First-principles data

optPBE-vdW run on orthorhombic Mg2FeGa3 (010) [Cmcm], 8.5 Å thick layer (remark: doubtful) finished: degree of spin polarisation around E_F = -38.21 %
r²SCAN run on monoclinic Y3CoTe (110) [P2_1/m], 10.4 Å thick layer finished: WF = 3.2 eV
r²SCAN run on tetragonal ordered ZrIn0.5Al0.5 (100) [I4/mmm], 6.5 Å thick layer finished: specific surface energy = 1.5 J/m²
PBEsol run on MgZrAl, (10-10)-oriented film, thickness t ≈ 14 Å (ordered-cell indices), In substitution at the outermost Al sites finished: average nearest-neighbor distance = 2.858 Å, thickness between the outermost atoms = 11.86 Å, shortest interatomic distance between a substituted site and the remainder of the film = 2.866 Å
r²SCAN run on Sr2FeMoO6 [I4/m], (100) surface, 11.0 Å film (remark: doubtful) finished: D(E) averaged from about 0.2 eV below to about 0.2 eV above E_F = 0.127 states/eV per atom, degree of spin polarisation around E_F = -100 %, highest spin moment of any atom = 3.657 μ_B
PBEsol run on AlB2-type YB2 (10-11), 20.5 Å thick layer finished: WF = 3.2 eV
PBEsol run on Ca2PtAu [P21/m], (010) surface, 4.4 Å film finished: D(E) averaged from about 0.2 eV below to about 0.2 eV above E_F = 0.482 states/eV per atom
PBEsol run on Mg3La2Zn3 [R3m], neutral Zn vacancy (site 1 of 3), 32-atom cell finished: D(E) averaged from about 0.4 eV below to about 0.4 eV above E_F = 0.487 states/eV per atom
BEEF-vdW run on monoclinic HfSn2S4Se2 [C2/m] (remark: doubtful) finished: electron effective mass m* = 0.94 m_e
SCAN+rVV10 run on LaGaSbBi [C2221] finished: computed energy gap = 0.0 eV
HSE12s run on monoclinic Na2Cu2ZrS4 (001) [C2/m], 19.5 Å thick layer (remark: doubtful: the run may have ended in a false, metastable or unconverged electronic or spin state) finished: computed lowest direct bandgap = 0.909 eV
PBEsol run on tetragonal Pd7SnP2Te2 [I4/mmm], P-site S, 25% S-doped finished: D(E) averaged from about 0.4 eV below to about 0.4 eV above E_F = 0.421 states/eV per atom